{"formula": "C3H3BrN2Se3", "sg": "P21/m", "xc": "rVV10", "remark": "doubtful", "hole effective mass mh* harmonically averaged over directions [mₑ]": 1.514}
{"formula": "Zn2SnGeN4", "sg": "Pmn21", "xc": "GLLB-SC", "hole effective mass mh* harmonically averaged over directions [mₑ]": 0.487}
{"formula": "Ca6SO2Br6", "sg": "P-31m", "case": "on the lattice of Ca6SO2Cl6", "xc": "MGGAC", "hole effective mass mh* harmonically averaged over directions [mₑ]": 0.749}
{"formula": "GaScO3", "sg": "R3m", "xc": "PBEsol", "hole effective mass mh* harmonically averaged over directions [mₑ]": 0.651}
{"formula": "Mg6GeO8", "sg": "Fm-3m", "case": "+1.6% biaxial (001) strain at constant perpendicular cell length", "xc": "PBEsol", "remark": "doubtful: two programs disagree under PBEsol", "hole effective mass mh* harmonically averaged over directions [mₑ]": 1.149}
{"formula": "ScAuV2O7", "sg": "C2", "xc": "PBEsol", "remark": "doubtful", "hole effective mass mh* harmonically averaged over directions [mₑ]": 1.931}
{"formula": "Au2BiScSe4", "sg": "Amm2", "xc": "mBEEF", "hole effective mass mh* harmonically averaged over directions [mₑ]": 0.744, "median of the energy distribution of optical transitions [eV]": 2.861}
{"formula": "Ga2Al3P5", "sg": "R3m", "case": "uniaxially strained by +1.2% along [11-20]", "xc": "r2SCAN", "hole effective mass mh* harmonically averaged over directions [mₑ]": 0.298, "E_strain [meV atom⁻¹]": 1.239, "tension-positive uniaxial stress [GPa]": 1.644}
{"formula": "Ac2SeTeF2", "sg": "P-3m1", "xc": "r2SCAN", "hole effective mass mh* harmonically averaged over directions [mₑ]": 0.545, "polycrystalline shear modulus in the Voigt-Reuss-Hill approximation [GPa]": 40.83, "Hill-averaged Young's modulus [GPa]": 103.3, "elastic tensor component C11 [GPa]": 142.0, "elastic tensor component C12 [GPa]": 62.57}
{"formula": "BaIn2O4", "sg": "R-3m", "case": "constrained to the BaBi2O4 lattice", "xc": "r²SCAN+D4", "remark": "doubtful", "hole effective mass mh* harmonically averaged over directions [mₑ]": 3.007}
{"formula": "Cs2YScO4", "sg": "P-3m1", "xc": "r2SCAN", "hole effective mass mh* harmonically averaged over directions [mₑ]": 1.325, "polycrystalline shear modulus in the Voigt-Reuss-Hill approximation [GPa]": 47.74, "Hill-averaged Young's modulus [GPa]": 122.3, "elastic tensor component C11 [GPa]": 199.3, "elastic tensor component C12 [GPa]": 67.45}
{"formula": "Cs3RbO2", "sg": "P-4m2", "xc": "SCAN+rVV10", "hole effective mass mh* harmonically averaged over directions [mₑ]": 2.404}
{"formula": "NaBe4As3", "sg": "P4/mmm", "xc": "r2SCAN", "hole effective mass mh* harmonically averaged over directions [mₑ]": 0.300}
{"formula": "Mg2YSbO6", "sg": "R3", "case": "constrained to the Mg2YBiO6 lattice", "xc": "HSE06", "remark": "doubtful", "hole effective mass mh* harmonically averaged over directions [mₑ]": 3.323}
{"formula": "In3Al2B3P8", "sg": "P222", "xc": "MS-B86bl", "hole effective mass mh* harmonically averaged over directions [mₑ]": 0.270}
{"formula": "C6H4ClN3", "sg": "P-1", "case": "pressure: 1 GPa", "xc": "r²SCAN+D3(BJ)", "remark": "doubtful", "hole effective mass mh* harmonically averaged over directions [mₑ]": 4.138}